Calculated properties

amorphous In-Zn mixed oxide with a molar In-to-Zn ratio of 1:2, O atom (neighbours Zn at 1.92 Å (which has 4 O), Zn at 1.95 Å (4 O), Zn at 1.96 Å (4 O), Zn at 2.01 Å (4 O)), sample 2, generated by quenching, no defect introduced, smeared by 1 eV, energy axis anchored to the peak position measured for ZnO
functional: r²SCAN with a full core hole
remark: such values missed their lab check; a learned potential made the glass
onset energy of the oxygen K-edge NEXAFS spectrum at the 0.25 Mb level: 532.22 eV
centroid energy of the O K-edge absorption spectrum between 528 and 548 eV: 538.76 eV
O K-edge XAS peak position (1st of 4 peaks): 534.6 eV
absorption peak position E_peak at the O K edge (peak 2 of 4): 537.5 eV
O K-edge absorption peak energy (3rd of 4 peaks): 542.2 eV
O K-edge XAS peak position (4th of 4 peaks): 546.5 eV

amorphous In-Ga-Zn-O (In:Ga:Zn = 3:2:1), O atom (of a hydroxyl; neighbours In at 2.12 Å (which has 6 O), In at 2.26 Å (6 O); H at 0.976 Å; 0.98 Å from the defect) at interstitial H (charge +1; as a hydroxyl; nearest metals Ga at 2.5 Å, In at 2.6 Å, In at 2.7 Å, In at 2.8 Å and In at 2.8 Å), convolved with a 1 eV broadening function, energies calibrated on the observed peak of ZnO
functional: r²SCAN with a full core hole
remark: such values missed their lab check; a learned potential made the glass
onset energy of the oxygen K-edge NEXAFS spectrum at the 0.25 Mb level: 533.48 eV
centroid energy of the O K-edge absorption spectrum between 528 and 548 eV: 539.36 eV
O K-edge XAS peak position (1st of 3 peaks): 536.4 eV
absorption peak position E_peak at the O K edge (peak 2 of 3): 539.6 eV
O K-edge absorption peak energy (3rd of 3 peaks): 546.4 eV

amorphous In-Ga mixed oxide with a molar In-to-Ga ratio of 1:5, O atom (neighbours Ga at 1.86 Å (which has 4 O), Ga at 1.94 Å (6 O), In at 2.13 Å (6 O)), sample 8, generated by quenching, no defect introduced, smeared by 1 eV, energy axis anchored to the peak position measured for ZnO
functional: r²SCAN with a full core hole
remark: such values missed their lab check; a learned potential made the glass
onset energy of the oxygen K-edge NEXAFS spectrum at the 0.25 Mb level: 532.03 eV
centroid energy of the O K-edge absorption spectrum between 528 and 548 eV: 538.81 eV
O K-edge XAS peak position (1st of 3 peaks): 534.0 eV
absorption peak position E_peak at the O K edge (peak 2 of 3): 538.0 eV
O K-edge absorption peak energy (3rd of 3 peaks): 544.2 eV

amorphous In-Zn mixed oxide with a molar In-to-Zn ratio of 1:1, O atom (neighbours Zn at 1.89 Å (which has 3 O), Zn at 1.99 Å (4 O), Zn at 2.10 Å (6 O), In at 2.19 Å (6 O); 2.65 Å from the defect) at an O vacancy (charge 0; the missing O was bonded to 1 In and 3 Zn; nearest metals In at 1.9 Å, Zn at 2.0 Å, Zn at 2.3 Å, Zn at 2.4 Å and In at 2.9 Å), convolved with a 1 eV broadening function, energies calibrated on the observed peak of ZnO
functional: r²SCAN with a full core hole
remark: such values missed their lab check; a learned potential made the glass; it may ionize in a larger cell
onset energy of the oxygen K-edge NEXAFS spectrum at the 0.25 Mb level: 531.75 eV
centroid energy of the O K-edge absorption spectrum between 528 and 548 eV: 538.65 eV
O K-edge XAS peak position (1st of 2 peaks): 535.2 eV
absorption peak position E_peak at the O K edge (peak 2 of 2): 538.3 eV

a-InGaZnO4 cooled at a rate of 3 × 10¹² K/s, O atom (neighbours Zn at 1.96 Å (which has 5 O), Zn at 2.01 Å (4 O), Zn at 2.09 Å (4 O), In at 2.13 Å (5 O)), sample 7, generated by quenching, no defect introduced, smeared by 1 eV, energy axis anchored to the peak position measured for ZnO
functional: r²SCAN with a full core hole
remark: such values missed their lab check; a learned potential made the glass
onset energy of the oxygen K-edge NEXAFS spectrum at the 0.25 Mb level: 532.09 eV
centroid energy of the O K-edge absorption spectrum between 528 and 548 eV: 538.37 eV
O K-edge XAS peak position (1st of 4 peaks): 534.4 eV
absorption peak position E_peak at the O K edge (peak 2 of 4): 537.7 eV
O K-edge absorption peak energy (3rd of 4 peaks): 540.3 eV
O K-edge XAS peak position (4th of 4 peaks): 545.7 eV

amorphous In-Ga-Zn oxide (In:Ga:Zn = 1:2:1), O atom (neighbours Ga at 1.82 Å (which has 4 O), In at 2.11 Å (5 O), In at 2.18 Å (5 O); 3.09 Å from the defect) at an O vacancy (charge 0; the missing O was bonded to 2 In and 1 Ga; nearest metals Zn at 1.5 Å, Ga at 1.8 Å, In at 2.2 Å, In at 2.4 Å and In at 3.7 Å), 1 eV broadening, energy scale calibrated to ZnO's measured peak
functional: LAK with a full core hole on r²SCAN geometries
remark: such values missed their lab check; a learned potential made the glass
onset energy of the oxygen K-edge NEXAFS spectrum at the 0.25 Mb level: 531.86 eV
centroid energy of the O K-edge absorption spectrum between 528 and 548 eV: 538.06 eV
O K-edge XAS peak position (1st of 2 peaks): 533.1 eV
absorption peak position E_peak at the O K edge (peak 2 of 2): 536.2 eV

amorphous Ga-Zn mixed oxide with a molar Ga-to-Zn ratio of 5:1, mean spectrum of 8 random O atoms, sample 8, generated by quenching, no defect introduced, smeared by 1 eV, energy axis anchored to the peak position measured for ZnO
functional: r²SCAN with half a core hole
remark: such values missed their lab check; a learned potential made the glass
onset energy of the oxygen K-edge NEXAFS spectrum at the 0.25 Mb level: 532.86 eV
centroid energy of the O K-edge absorption spectrum between 528 and 548 eV: 539.29 eV
O K-edge absorption peak energy (single peak): 535.8 eV

amorphous In-Ga oxide (In:Ga = 1:1), mean spectrum of 64 random O atoms, defect-free, 1 eV broadening, energy scale calibrated to ZnO's measured peak
functional: LAK with a full core hole on r²SCAN geometries
remark: such values missed their lab check; a learned potential made the glass
onset energy of the oxygen K-edge NEXAFS spectrum at the 0.25 Mb level: 531.95 eV
centroid energy of the O K-edge absorption spectrum between 528 and 548 eV: 538.52 eV
O K-edge XAS peak position (1st of 2 peaks): 534.3 eV
absorption peak position E_peak at the O K edge (peak 2 of 2): 538.0 eV

amorphous Ga-Zn mixed oxide with a molar Ga-to-Zn ratio of 2:1, O atom (of a hydroxyl; neighbours Ga at 1.93 Å (which has 5 O), Zn at 2.08 Å (5 O), Zn at 2.16 Å (5 O); H at 0.973 Å; 0.97 Å from the defect) at interstitial H (charge +1; as a hydroxyl; nearest metals Zn at 2.4 Å, Ga at 2.4 Å, Ga at 2.5 Å, Zn at 2.6 Å and Ga at 2.7 Å), convolved with a 1 eV broadening function, energies calibrated on the observed peak of ZnO
functional: r²SCAN with half a core hole
remark: such values missed their lab check; a learned potential made the glass
onset energy of the oxygen K-edge NEXAFS spectrum at the 0.25 Mb level: 534.58 eV
centroid energy of the O K-edge absorption spectrum between 528 and 548 eV: 540.16 eV
O K-edge XAS peak position (1st of 2 peaks): 538.3 eV
absorption peak position E_peak at the O K edge (peak 2 of 2): 540.5 eV

non-crystalline In2O3, O atom (neighbours In at 2.05 Å (which has 4 O), In at 2.09 Å (5 O), In at 2.10 Å (6 O); 2.91 Å from the defect) at an O vacancy (charge 0; the missing O was bonded to 4 In; nearest metals In at 1.9 Å, In at 2.1 Å, In at 2.3 Å, In at 2.8 Å and In at 3.9 Å), convolved with a 1 eV broadening function, energies calibrated on the observed peak of ZnO
functional: r²SCAN with a full core hole
remark: such values missed their lab check; a learned potential made the glass; the structure isn't a minimum in HSE06; it may ionize in a larger cell
onset energy of the oxygen K-edge NEXAFS spectrum at the 0.25 Mb level: 530.95 eV
centroid energy of the O K-edge absorption spectrum between 528 and 548 eV: 538.45 eV
O K-edge XAS peak position (1st of 2 peaks): 533.7 eV
absorption peak position E_peak at the O K edge (peak 2 of 2): 539.2 eV

amorphous In-Ga-Zn-O (In:Ga:Zn = 1:3:2), random O atom, undefected
functional: r²SCAN with half a core hole
remark: such values missed their lab check; a learned potential made the glass
O K-edge XAS onset energy averaged over 64 sites (at a cross section of 0.25 Mb, broadened by 1 eV, aligned to the experimental ZnO peak): 532.43 eV
O K-edge XANES onset energy (minimum across 64 sites, 0.25 Mb cross-section criterion, 1 eV broadening, energy scale aligned with the measured ZnO peak): 531.18 eV
O K-edge onset (σ = 0.25 Mb, 1 eV broadening, calibrated to expt. ZnO peak, max. of 64 sites): 533.35 eV
1σ spread in the O K-edge onset energy across 64 sites: 0.53 eV
photon energy at which the O K-edge cross-section first reaches 0.25 Mb, averaged over the 17 sites bonded to 2 Ga and 1 Zn (1 eV broadening, calibrated to the measured ZnO peak): 532.80 eV
photon energy at which the O K-edge absorption cross-section rises to 0.25 Mb (mean of the 7 sites where the absorber is bonded to 3 Ga, 1 eV broadening, calibrated on the experimental ZnO peak): 533.05 eV

amorphous In-Ga-Zn-O (In:Ga:Zn = 3:1:2), O atom (neighbours Zn at 2.05 Å (which has 4 O), In at 2.08 Å (5 O), In at 2.13 Å (5 O), Zn at 2.21 Å (4 O); 2.48 Å from the defect) at an O vacancy (charge +2; the missing O was bonded to 2 In and 1 Zn; nearest metals Zn at 2.2 Å, In at 2.3 Å, In at 2.4 Å, Zn at 2.7 Å and In at 3.0 Å), convolved with a 1 eV broadening function, energies calibrated on the observed peak of ZnO
functional: r²SCAN with half a core hole
remark: such values missed their lab check; a learned potential made the glass; includes a lasting rearrangement of the glass
onset energy of the oxygen K-edge NEXAFS spectrum at the 0.25 Mb level: 531.25 eV
centroid energy of the O K-edge absorption spectrum between 528 and 548 eV: 538.36 eV
O K-edge XAS peak position (1st of 3 peaks): 533.8 eV
absorption peak position E_peak at the O K edge (peak 2 of 3): 536.4 eV
O K-edge absorption peak energy (3rd of 3 peaks): 540.2 eV

amorphous In-Ga-Zn-O (In:Ga:Zn = 1:1:2), O atom (neighbours Zn at 1.89 Å (which has 4 O), Zn at 2.04 Å (5 O), Zn at 2.09 Å (4 O), Zn at 2.10 Å (4 O)), sample 6, generated by quenching, no defect introduced, smeared by 1 eV, energy axis anchored to the peak position measured for ZnO
functional: r²SCAN with a full core hole
remark: such values missed their lab check; a learned potential made the glass
onset energy of the oxygen K-edge NEXAFS spectrum at the 0.25 Mb level: 531.99 eV
centroid energy of the O K-edge absorption spectrum between 528 and 548 eV: 538.30 eV
O K-edge absorption peak energy (single peak): 535.3 eV

amorphous In-Ga-Zn oxide (In:Ga:Zn = 2:3:1), O atom (neighbours Ga at 1.91 Å (which has 4 O), In at 2.14 Å (5 O), In at 2.38 Å (6 O), In at 2.39 Å (6 O)), defect-free, quenched sample 5, 1 eV broadening, energy scale calibrated to ZnO's measured peak
functional: r²SCAN with a full core hole
remark: such values missed their lab check; a learned potential made the glass
onset energy of the oxygen K-edge NEXAFS spectrum at the 0.25 Mb level: 531.84 eV
centroid energy of the O K-edge absorption spectrum between 528 and 548 eV: 538.31 eV
O K-edge XAS peak position (1st of 3 peaks): 533.3 eV
absorption peak position E_peak at the O K edge (peak 2 of 3): 539.2 eV
O K-edge absorption peak energy (3rd of 3 peaks): 541.6 eV

amorphous In-Ga-Zn oxide (In:Ga:Zn = 4:1:1), O atom (neighbours In at 2.02 Å (which has 5 O), In at 2.03 Å (6 O), Zn at 2.09 Å (5 O); 3.99 Å from the defect) at an O vacancy (charge +2; the missing O was bonded to 4 In; nearest metals In at 2.0 Å, In at 2.6 Å, In at 2.6 Å, In at 2.7 Å and In at 3.6 Å), 1 eV broadening, energy scale calibrated to ZnO's measured peak
functional: r²SCAN with half a core hole
remark: such values missed their lab check; a learned potential made the glass; includes a lasting rearrangement of the glass
onset energy of the oxygen K-edge NEXAFS spectrum at the 0.25 Mb level: 531.08 eV
centroid energy of the O K-edge absorption spectrum between 528 and 548 eV: 538.59 eV
O K-edge XAS peak position (1st of 4 peaks): 534.5 eV
absorption peak position E_peak at the O K edge (peak 2 of 4): 536.5 eV
O K-edge absorption peak energy (3rd of 4 peaks): 538.9 eV
O K-edge XAS peak position (4th of 4 peaks): 544.7 eV

amorphous In-Zn mixed oxide with a molar In-to-Zn ratio of 2:1, O atom (neighbours Zn at 1.97 Å (which has 4 O), Zn at 1.97 Å (4 O), In at 2.17 Å (6 O), In at 2.30 Å (6 O)), sample 2, generated by quenching, no defect introduced, smeared by 1 eV, energy axis anchored to the peak position measured for ZnO
functional: r²SCAN with a full core hole
remark: such values missed their lab check; a learned potential made the glass
onset energy of the oxygen K-edge NEXAFS spectrum at the 0.25 Mb level: 531.92 eV
centroid energy of the O K-edge absorption spectrum between 528 and 548 eV: 538.44 eV
O K-edge XAS peak position (1st of 3 peaks): 534.0 eV
absorption peak position E_peak at the O K edge (peak 2 of 3): 538.2 eV
O K-edge absorption peak energy (3rd of 3 peaks): 545.1 eV

non-crystalline Ga2O3, O atom (neighbours Ga at 1.84 Å (which has 4 O), Ga at 1.92 Å (4 O), Ga at 1.95 Å (4 O)), defect-free, quenched sample 7, rearranged to a lower-energy structure, broadened by 1 eV, energy axis aligned to the experimental ZnO peak
functional: r²SCAN with half a core hole
remark: such values missed their lab check; a learned potential made the glass
onset energy of the oxygen K-edge NEXAFS spectrum at the 0.25 Mb level: 533.17 eV
centroid energy of the O K-edge absorption spectrum between 528 and 548 eV: 539.29 eV
O K-edge XAS peak position (1st of 3 peaks): 535.3 eV
absorption peak position E_peak at the O K edge (peak 2 of 3): 542.1 eV
O K-edge absorption peak energy (3rd of 3 peaks): 545.7 eV

amorphous In-Ga-Zn oxide (In:Ga:Zn = 10:1:1), O atom (neighbours Zn at 1.91 Å (which has 4 O), In at 2.11 Å (6 O), In at 2.14 Å (6 O)), defect-free, quenched sample 6, 1 eV broadening, energy scale calibrated to ZnO's measured peak
functional: r²SCAN with a full core hole
remark: such values missed their lab check; a learned potential made the glass
onset energy of the oxygen K-edge NEXAFS spectrum at the 0.25 Mb level: 531.29 eV
centroid energy of the O K-edge absorption spectrum between 528 and 548 eV: 538.19 eV
O K-edge XAS peak position (1st of 3 peaks): 533.1 eV
absorption peak position E_peak at the O K edge (peak 2 of 3): 537.8 eV
O K-edge absorption peak energy (3rd of 3 peaks): 546.0 eV

amorphous In-Zn mixed oxide with a molar In-to-Zn ratio of 1:5, O atom (neighbours Zn at 1.99 Å (which has 4 O), Zn at 2.02 Å (4 O), Zn at 2.02 Å (4 O), In at 2.21 Å (5 O); 2.44 Å from the defect) at an O vacancy (charge +2; the missing O was bonded to 2 In and 2 Zn; nearest metals Zn at 2.0 Å, In at 2.4 Å, Zn at 2.6 Å, In at 2.9 Å and Zn at 3.3 Å), convolved with a 1 eV broadening function, energies calibrated on the observed peak of ZnO
functional: LAK with a full core hole on r²SCAN geometries
remark: such values missed their lab check; a learned potential made the glass
onset energy of the oxygen K-edge NEXAFS spectrum at the 0.25 Mb level: 531.00 eV
centroid energy of the O K-edge absorption spectrum between 528 and 548 eV: 538.50 eV
O K-edge XAS peak position (1st of 4 peaks): 531.8 eV
absorption peak position E_peak at the O K edge (peak 2 of 4): 534.6 eV
O K-edge absorption peak energy (3rd of 4 peaks): 539.2 eV
O K-edge XAS peak position (4th of 4 peaks): 546.5 eV

amorphous In-Ga-Zn-O (In:Ga:Zn = 2:2:1), O atom (of a hydroxyl; neighbours Ga at 1.97 Å (which has 5 O), Ga at 1.99 Å (5 O), Zn at 2.37 Å (5 O); H at 0.990 Å; 0.99 Å from the defect) at interstitial H (charge +1; as a hydroxyl; nearest metals Ga at 2.3 Å, Ga at 2.5 Å, Ga at 2.5 Å, In at 2.6 Å and Zn at 3.0 Å), convolved with a 1 eV broadening function, energies calibrated on the observed peak of ZnO
functional: r²SCAN with half a core hole
remark: such values missed their lab check; a learned potential made the glass
onset energy of the oxygen K-edge NEXAFS spectrum at the 0.25 Mb level: 534.33 eV
centroid energy of the O K-edge absorption spectrum between 528 and 548 eV: 540.69 eV
O K-edge XAS peak position (1st of 4 peaks): 536.7 eV
absorption peak position E_peak at the O K edge (peak 2 of 4): 540.1 eV
O K-edge absorption peak energy (3rd of 4 peaks): 543.0 eV
O K-edge XAS peak position (4th of 4 peaks): 546.1 eV

amorphous In-Ga oxide (In:Ga = 1:2), O atom (neighbours Ga at 1.88 Å (which has 5 O), Ga at 2.08 Å (5 O), In at 2.17 Å (5 O), In at 2.34 Å (5 O); 1.56 Å from the defect) at an O vacancy (charge +2; the missing O was bonded to 2 In and 1 Ga; nearest metals Ga at 2.0 Å, In at 2.1 Å, In at 2.5 Å, In at 3.0 Å and In at 3.2 Å), 1 eV broadening, energy scale calibrated to ZnO's measured peak
functional: LAK with a full core hole on r²SCAN geometries
remark: such values missed their lab check; a learned potential made the glass
onset energy of the oxygen K-edge NEXAFS spectrum at the 0.25 Mb level: 532.17 eV
centroid energy of the O K-edge absorption spectrum between 528 and 548 eV: 538.42 eV
O K-edge XAS peak position (1st of 3 peaks): 535.2 eV
absorption peak position E_peak at the O K edge (peak 2 of 3): 538.8 eV
O K-edge absorption peak energy (3rd of 3 peaks): 544.8 eV

amorphous In-Zn mixed oxide with a molar In-to-Zn ratio of 1:3, O atom (neighbours Zn at 1.88 Å (which has 3 O), Zn at 1.95 Å (4 O), In at 2.10 Å (5 O)), sample 6, generated by quenching, no defect introduced, smeared by 1 eV, energy axis anchored to the peak position measured for ZnO
functional: LAK with a full core hole on r²SCAN geometries
remark: such values missed their lab check; a learned potential made the glass
onset energy of the oxygen K-edge NEXAFS spectrum at the 0.25 Mb level: 531.29 eV
centroid energy of the O K-edge absorption spectrum between 528 and 548 eV: 538.37 eV
O K-edge XAS peak position (1st of 5 peaks): 533.5 eV
absorption peak position E_peak at the O K edge (peak 2 of 5): 534.9 eV
O K-edge absorption peak energy (3rd of 5 peaks): 537.0 eV
O K-edge XAS peak position (4th of 5 peaks): 542.1 eV

amorphous Ga-Zn oxide (Ga:Zn = 1:1), O atom (of a hydroxyl; neighbours Zn at 1.91 Å (which has 4 O), Zn at 1.99 Å (4 O), Ga at 2.35 Å (5 O); H at 0.993 Å; 0.99 Å from the defect) at interstitial H (charge +1; as a hydroxyl; nearest metals Zn at 2.2 Å, Zn at 2.5 Å, Ga at 2.7 Å, Zn at 2.7 Å and Ga at 2.8 Å), 1 eV broadening, energy scale calibrated to ZnO's measured peak
functional: LAK with a full core hole on r²SCAN geometries
remark: such values missed their lab check; a learned potential made the glass; includes a lasting rearrangement of the glass
onset energy of the oxygen K-edge NEXAFS spectrum at the 0.25 Mb level: 533.45 eV
centroid energy of the O K-edge absorption spectrum between 528 and 548 eV: 539.59 eV
O K-edge XAS peak position (1st of 2 peaks): 535.3 eV
absorption peak position E_peak at the O K edge (peak 2 of 2): 540.3 eV

amorphous In-Ga mixed oxide with a molar In-to-Ga ratio of 2:1, O atom (neighbours Ga at 1.81 Å (which has 4 O), In at 2.05 Å (6 O), In at 2.08 Å (6 O); 3.52 Å from the defect) at an O vacancy (charge +2; the missing O was bonded to 2 In and 1 Ga; nearest metals Ga at 1.9 Å, In at 2.5 Å, In at 2.8 Å, In at 3.2 Å and In at 3.6 Å), convolved with a 1 eV broadening function, energies calibrated on the observed peak of ZnO
functional: LAK with a full core hole on r²SCAN geometries
remark: such values missed their lab check; a learned potential made the glass; includes a lasting rearrangement of the glass
onset energy of the oxygen K-edge NEXAFS spectrum at the 0.25 Mb level: 532.47 eV
centroid energy of the O K-edge absorption spectrum between 528 and 548 eV: 538.96 eV
O K-edge XAS peak position (1st of 2 peaks): 534.0 eV
absorption peak position E_peak at the O K edge (peak 2 of 2): 537.6 eV

amorphous In-Ga-Zn-O (In:Ga:Zn = 2:1:3), O atom (neighbours Zn at 1.91 Å (which has 4 O), Zn at 1.93 Å (4 O), Zn at 1.96 Å (4 O); 3.11 Å from the defect) at an O vacancy (charge +2; the missing O was bonded to 2 In and 2 Zn; nearest metals Zn at 1.8 Å, In at 2.6 Å, Zn at 2.6 Å, In at 2.7 Å and In at 3.4 Å), convolved with a 1 eV broadening function, energies calibrated on the observed peak of ZnO
functional: LAK with a full core hole on r²SCAN geometries
remark: such values missed their lab check; a learned potential made the glass; includes a lasting rearrangement of the glass
onset energy of the oxygen K-edge NEXAFS spectrum at the 0.25 Mb level: 531.33 eV
centroid energy of the O K-edge absorption spectrum between 528 and 548 eV: 538.47 eV
O K-edge XAS peak position (1st of 3 peaks): 533.2 eV
absorption peak position E_peak at the O K edge (peak 2 of 3): 536.0 eV
O K-edge absorption peak energy (3rd of 3 peaks): 543.0 eV

amorphous Ga-Zn mixed oxide with a molar Ga-to-Zn ratio of 1:2, O atom (neighbours Ga at 1.77 Å (which has 3 O), Zn at 1.98 Å (4 O), Zn at 2.04 Å (4 O); 3.35 Å from the defect) at an O vacancy (charge +2; the missing O was bonded to 1 Ga and 2 Zn; nearest metals Zn at 1.7 Å, Ga at 2.6 Å, Zn at 3.1 Å, Zn at 3.2 Å and Ga at 3.3 Å), convolved with a 1 eV broadening function, energies calibrated on the observed peak of ZnO
functional: r²SCAN with half a core hole
remark: such values missed their lab check; a learned potential made the glass
onset energy of the oxygen K-edge NEXAFS spectrum at the 0.25 Mb level: 531.10 eV
centroid energy of the O K-edge absorption spectrum between 528 and 548 eV: 538.36 eV
O K-edge XAS peak position (1st of 4 peaks): 533.9 eV
absorption peak position E_peak at the O K edge (peak 2 of 4): 537.3 eV
O K-edge absorption peak energy (3rd of 4 peaks): 542.2 eV
O K-edge XAS peak position (4th of 4 peaks): 545.1 eV

amorphous Ga-Zn oxide (Ga:Zn = 1:5), O atom (neighbours Ga at 1.84 Å (which has 4 O), Zn at 1.94 Å (4 O), Zn at 2.08 Å (5 O), Zn at 2.32 Å (5 O)), defect-free, quenched sample 3, 1 eV broadening, energy scale calibrated to ZnO's measured peak
functional: r²SCAN with half a core hole
remark: such values missed their lab check; a learned potential made the glass
onset energy of the oxygen K-edge NEXAFS spectrum at the 0.25 Mb level: 531.95 eV
centroid energy of the O K-edge absorption spectrum between 528 and 548 eV: 538.79 eV
O K-edge XAS peak position (1st of 2 peaks): 534.5 eV
absorption peak position E_peak at the O K edge (peak 2 of 2): 539.0 eV

amorphous In-Ga-Zn-O (In:Ga:Zn = 1:4:1), O atom (neighbours Ga at 1.83 Å (which has 4 O), Zn at 1.88 Å (4 O), In at 2.15 Å (6 O)), sample 8, generated by quenching, no defect introduced, smeared by 1 eV, energy axis anchored to the peak position measured for ZnO
functional: r²SCAN with half a core hole
remark: such values missed their lab check; a learned potential made the glass
onset energy of the oxygen K-edge NEXAFS spectrum at the 0.25 Mb level: 532.49 eV
centroid energy of the O K-edge absorption spectrum between 528 and 548 eV: 538.93 eV
O K-edge XAS peak position (1st of 3 peaks): 534.3 eV
absorption peak position E_peak at the O K edge (peak 2 of 3): 537.9 eV
O K-edge absorption peak energy (3rd of 3 peaks): 545.9 eV

amorphous In-Ga-Zn-O (In:Ga:Zn = 1:3:6), O atom (neighbours Ga at 1.85 Å (which has 4 O), Zn at 1.93 Å (4 O), Zn at 2.03 Å (4 O)), sample 8, generated by quenching, no defect introduced, smeared by 1 eV, energy axis anchored to the peak position measured for ZnO
functional: r²SCAN with a full core hole
remark: such values missed their lab check; a learned potential made the glass
onset energy of the oxygen K-edge NEXAFS spectrum at the 0.25 Mb level: 532.03 eV
centroid energy of the O K-edge absorption spectrum between 528 and 548 eV: 538.48 eV
O K-edge XAS peak position (1st of 3 peaks): 533.8 eV
absorption peak position E_peak at the O K edge (peak 2 of 3): 536.6 eV
O K-edge absorption peak energy (3rd of 3 peaks): 547.1 eV